Q: What does HISS give for neutral Ti_Hf in trigonal HfTiN [P3m1] (27-atom cell)?
A: The density of states within about 0.4 eV of the Fermi energy is 0.500 states/eV per atom.

Q: What does PBEsol give for the (101) surface of Sr2PdIn2Sn4 [I4/mmm] (5.7 Å film)?
A: The E_surf is 0.56 J/m2.

Q: What does r²SCAN give for orthorhombic KAu2AsSe4 [I222]?
A: The onset of the high-absorption region (α ≥ 10/μm) is 1.906 eV, the R(589 nm) is 28.63 %, the refractive index at a wavelength of 589 nm is 3.117, the imaginary part of the refractive index at 589 nm is 0.720, the refractive index at a wavelength of 193 nm is 2.000 and the imaginary part of the refractive index at 193 nm is 1.622.

Task: estimate the SevenNet-0 (machine-learned potential) result for trigonal KLiRhF6 [P312].
Answer: cell volume per atom 15.8 Å3/atom

Task: estimate the RPA@r2SCAN result for tetragonal Ti2TaVN2 [P4mm] (remark: doubtful: the cell and its end members may not have kept one structure).
Answer: mixing energy relative to TiVN and TiTaN in the P4/nmm structure 29.43 meV/atom

Q: What does HSE12s give for K_Ta (6-fold site) in hexagonal TaN [P-62m] (1 in 18)?
A: The density of states within about 0.4 eV of the Fermi energy is 0.151 states/eV per atom.

Q: What does HSE12s give for tetragonal Mg2Au3Bi (110) [P4/mmm] (9.4 Å film) (remark: doubtful)?
A: The density of states within about 0.2 eV of the Fermi energy is 0.273 states/eV per atom.

Task: estimate the PBEsol result for a (001) film of MnGaSn (about 12 Å thick, with In for the outermost Sn).
Answer: density of states within about 0.2 eV of the Fermi energy 0.761 states/eV per atom, spin polarization near the Fermi level 12.33 % and highest spin magnetic moment among all atomic sites 2.557 μ_B

Q: What does GFN1-xTB (tight binding) give for SnSi15 [P3m1]?
A: The density of states within about 0.4 eV of the Fermi energy is 0.131 states/eV per atom.

Task: estimate the r2SCAN+D4 result for the (100) surface of Cd2HgS2Te [I-4m2] (4.3 Å film).
Answer: electron affinity χ 4.08 eV

Q: What does PET-OMat-S (machine-learned potential) give for Hf4ZrSc3Al12 [P1]?
A: The G_VRH is 60.24 GPa, the Hill Young's modulus E_H is 149.8 GPa, the maximum zone-centre phonon frequency ω_max of the modelled cell is 376.3 cm-1, the mixing energy relative to HfZrAl3 and HfScAl3 in the C2 structure is 2.197 meV/atom, the Poisson's ratio (Voigt–Reuss–Hill average) is 0.243 and the v_L (polycrystal) is 5.627 km s⁻¹.

Q: What does SOGGA give for Sc substituting for Nb in Ta2NbSi2 [P4/mbm] (1 in 6)?
A: The density of states within about 0.4 eV of the Fermi energy is 0.510 states/eV per atom.